Simulation summary

* GeMgRh<sub>4</sub>Zn<sub>2</sub> (No. 123): HSE06 calculated energy gap 0.0 eV
* Ag<sub>2</sub>CoCu (No. 156), Pd on the Cu site (Pd<sub>Cu</sub>) (next to 3 Ag and 9 Cu), 16.7% Pd-doped: r2SCAN lattice constant a 2.745 Å, cell parameter along the c axis 26.68 Å, mean distance between the dopant and its 12 nearest neighbours 2.742 Å, relative variation of the volume per atom 0.817 %